DFT results

GGA-PBEsol predicts that YAl2S3 (space group P-3m1) has a formation energy of -1.06 eV per atom.

HSE predicts that BaPb₂ (space group P3̄m1) has a calculated band gap of 0.00 eV.

PBEsol+DMFT gives cubic BaNbO₃ a largest lasting moment of a d shell in the paramagnet of 0.206 μB, a largest instantaneous moment of a d shell of 1.488 μB and a mass enhancement of the quasiparticles of 1.243.

r²SCAN gives Ti₃Si₄ (space group I4/mmm) (in the unit cell of W₃Si₄) a mean distance to the nearest neighbour of 2.600 Å and a mean distance from the Ti site to its first shell of neighbours of 2.767 Å.

HSE predicts that Ti3HfCN3 (space group P4mm) (remark: doubtful: it includes the strain energy of another functional's geometry) has a formation energy of -1.62 eV per atom.

LDA predicts that VPtS3Te (space group P3m1) (remark: doubtful: it includes the strain energy of another functional's geometry) has a formation energy of -0.57 eV per atom.

GGA-PBEsol predicts that CrAu₄ (space group I4/m) (remark: not the ground state) has a magnetic moment of 0.72 μB per atom.

HSE gives ordered In₀.₅Al₀.₅P₀.₇₅As₀.₂₅ (space group R3m) (ε_[0001] = +2%, uniaxial) a calculated band gap of 1.48 eV.